Calculated properties

| compound | symmetry | system | theory | remark | result |
|---|---|---|---|---|---|
| MnP-type platinum silicide | - | - | LDA | - | N(E) within ~0.4 eV of E<sub>F</sub> 0.244 states/eV per atom |
| TaW<sub>2</sub>N<sub>3</sub> | No. 187 | - | LAK | - | N(E) within ~0.4 eV of E<sub>F</sub> 0.450 states/eV per atom |
| TaWTe<sub>3</sub>S | - | atomically thin sheet | PBEsol | - | N(E) within ~0.4 eV of E<sub>F</sub> 0.568 states/eV per atom; ΔE<sub>mix</sub> vs. isostructural 2D TaWS<sub>4</sub> and 2D TaWTe<sub>4</sub> 23.50 meV atom⁻¹ |
| Cd6S5Se | P-3m1 | As substituting for S (site 2 of 3), 1 in 15 | r2SCAN+rVV10 | doubtful | N(E) within ~0.4 eV of E<sub>F</sub> 0.146 states/eV per atom |
| CaF2-type nickel disilicide | - | Co on the Ni site (Co<sub>Ni</sub>), substitution level 1/8 | LDA | - | N(E) within ~0.4 eV of E<sub>F</sub> 0.236 states/eV per atom |
| Mg<sub>2</sub>Mn<sub>3</sub>AlSe<sub>8</sub> | No. 166 | Cu on the Mg site (Cu<sub>Mg</sub>), substitution level 1/4 | PBEsol | - | N(E) within ~0.4 eV of E<sub>F</sub> 0.403 states/eV per atom; spin polarization ratio near the Fermi energy 34.18 %; M<sub>tot</sub> per cell 22.51 μB; largest on-site spin moment 3.590 μB |
| ordered Zr<sub>0.5</sub>Ti<sub>0.5</sub>Si<sub>2</sub> | No. 38 | - | PBEsol | - | N(E) within ~0.4 eV of E<sub>F</sub> 0.278 states/eV per atom |
| WMo3S4Te4 | Pm | P substituting for S (site 3 of 4), 12.5% P | PBE+D3(BJ) | doubtful: the average over energy may be far from the value at the Fermi level itself, and can even change the other way | N(E) within ~0.4 eV of E<sub>F</sub> 0.342 states/eV per atom |
| Ti2HfCN2 | Imm2 | Pb substituting for Ti (site 2 of 2), 1 in 10 | PBE | - | N(E) within ~0.4 eV of E<sub>F</sub> 0.346 states/eV per atom |
| TiPt<sub>3</sub>Si<sub>4</sub> | No. 6 | - | PBE | - | N(E) within ~0.4 eV of E<sub>F</sub> 0.503 states/eV per atom |
| rock-salt titanium monocarbide | No. 225 | - | PBE | - | N(E) within ~0.4 eV of E<sub>F</sub> 0.157 states/eV per atom |
| Nb3In | Pm-3n | - | PBEsol | - | N(E) within ~0.4 eV of E<sub>F</sub> 1.359 states/eV per atom |
| SrCu<sub>2</sub>Sb<sub>2</sub> | No. 129 | Cd on the Sb site (Cd<sub>Sb</sub>) (5-fold site), 12.5% Cd substitution | r2SCAN | - | N(E) within ~0.4 eV of E<sub>F</sub> 0.272 states/eV per atom |
| HfVSi<sub>4</sub> | No. 6 | - | r2SCAN+D3(BJ) | - | N(E) within ~0.4 eV of E<sub>F</sub> 0.467 states/eV per atom |
| ordered Hf<sub>0.5</sub>Zr<sub>0.5</sub>N | No. 166 | neutral C interstitial (C<sub>i</sub>), supercell of 28 atoms | r2SCAN | - | N(E) within ~0.4 eV of E<sub>F</sub> 0.271 states/eV per atom |
| In<sub>2</sub>AlAsSb<sub>2</sub> | No. 156 | Se on the Sb site (Se<sub>Sb</sub>) (next to 1 Al and 3 In), substitution level 1/8 | PBEsol | doubtful | N(E) within ~0.4 eV of E<sub>F</sub> 0.145 states/eV per atom |
| Ti<sub>2</sub>AlN MAX phase | - | neutral C interstitial (C<sub>i</sub>), supercell of 32 atoms | r2SCAN | - | N(E) within ~0.4 eV of E<sub>F</sub> 0.448 states/eV per atom |
| Ta<sub>2</sub>Ga<sub>3</sub> | No. 83 | Cd on the Ga site (Cd<sub>Ga</sub>) (next to 4 Ga and 8 Ta), substitution level 1/18 | LDA | - | N(E) within ~0.4 eV of E<sub>F</sub> 0.447 states/eV per atom |
| beta-BaZn<sub>2</sub>P<sub>2</sub> | - | - | PBEsol | - | N(E) within ~0.4 eV of E<sub>F</sub> 0.092 states/eV per atom |
| GaAlNAs | No. 156 | neutral As self-interstitial (As<sub>i</sub>), supercell of 36 atoms | LDA | - | N(E) within ~0.4 eV of E<sub>F</sub> 0.126 states/eV per atom |
| Mn<sub>3</sub>Fe<sub>3</sub>Co<sub>2</sub> | No. 115 | - | PBEsol | doubtful | N(E) within ~0.4 eV of E<sub>F</sub> 1.093 states/eV per atom; spin polarization ratio near the Fermi energy 25.79 %; largest on-site spin moment 2.500 μB |
| InAl<sub>3</sub>C<sub>3</sub> | No. 187 | N on the C site (N<sub>C</sub>) (4-fold site), substitution level 1/12 | PBEsol | - | N(E) within ~0.4 eV of E<sub>F</sub> 0.226 states/eV per atom |
| CsCl-type LiPd | - | - | r2SCAN | - | N(E) within ~0.4 eV of E<sub>F</sub> 0.298 states/eV per atom |
| Ba<sub>2</sub>Ti<sub>6</sub>O<sub>13</sub> | No. 12 | - | LDA | doubtful | N(E) within ~0.4 eV of E<sub>F</sub> 0.275 states/eV per atom |